First-principles data

tetragonal Ca3AsClBr2 [P4/mmm, tetragonal] by hybrid DFT (HSE06) => volume per atom 29.2 Å³/atom